Simulation summary

[SevenNet-l3i5 (machine-learned potential)] Ti6NO (space group P-31c): bulk modulus = 146 GPa